Simulation summary

We ran r2SCAN+rVV10 on Sn(NMe2)4 adsorbed on 4H-SiC(0001), with one H on each top Si atom (molecular adsorption, coverage 1.02 nm⁻²) and found that its shortest non-bonded adsorbate C to surface H distance is 2.69 Å and its maximum adsorption-induced Sn–N bond length change is 0.011 Å.
When CH4/α-cristobalite SiO2(101) with 4.9 Si–CH3 nm⁻² (molecular adsorption, coverage 0.61 nm⁻²) is calculated with r2SCAN+rVV10, the shortest non-bonded adsorbate C to surface H distance is 2.75 Å and the maximum adsorption-induced C–H bond length change is 0.002 Å.
When CH4 on the 2×1 Ge(100) surface, each dimer half OH- and half H-terminated, with the OH ends all on one side of the row (molecular adsorption, coverage 0.78 nm⁻²) is calculated with r2SCAN+rVV10, the shortest non-bonded adsorbate C to surface H distance is 2.40 Å and the maximum adsorption-induced C–H bond length change is 0.003 Å.
We ran r2SCAN+rVV10 on CH2F2 adsorbed on Si(111), with one H on each top Si atom (coverage 0.87 per nm², intact) and found that its shortest non-bonded adsorbate C to surface H distance is 2.85 Å, its maximum adsorption-induced C–F bond length change is 0.004 Å and its maximum adsorption-induced C–H bond length change is 0.001 Å.
When (benzene)(1,3-cyclohexadiene)ruthenium adsorbed on amorphous Si2N2O with 1.7 NH2, 3.4 OH and 3.4 NH per nm² (molecular adsorption, coverage 0.85 nm⁻²) is calculated with r2SCAN+rVV10 (remark: one small patch, and a learned potential made the glass; the surface is metastable, as it has a lower form), the shortest non-bonded adsorbate C to surface H distance is 2.17 Å, the maximum adsorption-induced Ru–C bond length change is -0.045 Å and the largest Δr(C–C) upon adsorption is 0.014 Å.
We ran r2SCAN+rVV10 on MeCpH adsorbed on hydroxylated α-Al2O3(0001), with 15.3 bridging OH per nm² (molecular adsorption, coverage 0.73 nm⁻²) and found that its shortest non-bonded adsorbate C to surface H distance is 2.26 Å.
We ran r2SCAN+rVV10 on pyridine adsorbed on TiN(111), with a full layer of NH in the places of the next N (molecular adsorption, coverage 1.08 nm⁻²) (remark: an idealized termination) and found that its shortest non-bonded adsorbate C to surface H distance is 2.60 Å.
We ran r2SCAN+rVV10 on CoCp2 adsorbed on β-Si3N4(0001) with 6.0 OH and 6.0 NH per nm² (molecular adsorption, coverage 0.67 nm⁻²) (remark: the surface is metastable, as it has a lower form) and found that its shortest non-bonded adsorbate C to surface H distance is 2.10 Å, its maximum adsorption-induced Co–C bond length change is -0.056 Å and its largest Δr(C–C) upon adsorption is 0.026 Å.